Computed values

When ordered InTe₀.₅S₀.₅ (Ima2, no. 46) (+1% uniaxial strain along [100]) is calculated with r2SCAN meta-GGA, the longest S–neighbour distance in the first coordination sphere is 2.501 Å and the strain averaged over the two transverse directions is -0.272 %. We ran DFT (PBEsol) on Mg₂Sn₂STe₃ (Pmmm, no. 47) (+4.5% biaxial strain in the (001) plane) and found that its longest S–neighbour distance in the first coordination sphere is 3.177 Å and its relative change in the (001) interplanar spacing is -2.847 %. When Zr₂O₃S (Pmm2, no. 25) (-1% biaxial strain in the (001) plane) is calculated with DFT (PBE), the longest S–neighbour distance in the first coordination sphere is 2.773 Å and the relative change in the (001) interplanar spacing is 1.364 %. We ran PBE+D3(BJ) on HfSnS₃Se (Cm, no. 8) (-1% biaxial strain in the (001) plane) and found that its longest S–neighbour distance in the first coordination sphere is 2.673 Å and its relative change in the (001) interplanar spacing is 0.535 %. We ran DFT (PBEsol) on MoCrGe₂S₂ (P2/m, no. 10) (+1.5% biaxial strain in the (001) plane) and found that its longest S–neighbour distance in the first coordination sphere is 2.326 Å and its relative change in the (001) interplanar spacing is -1.689 %. We ran PBE+D3(BJ) on bismuth disulfide (C2/m, no. 12) (-2% biaxial strain in the (001) plane) and found that its longest S–neighbour distance in the first coordination sphere is 2.797 Å and its relative change in the (001) interplanar spacing is 1.635 %. When Ba2LaNbS6 (C2/m) (+0.8% biaxial strain in the (001) plane) is calculated with DFT (PBE), the longest S–neighbour distance in the first coordination sphere is 2.467 Å and the relative change in the (001) interplanar spacing is -0.919 %. When NbSnS₄ (C2/m, no. 12) (+0.8% biaxial strain in the (100) plane) is calculated with PBE+D3(BJ), the longest S–neighbour distance in the first coordination sphere is 2.646 Å and the relative change in the (100) interplanar spacing is -0.688 %.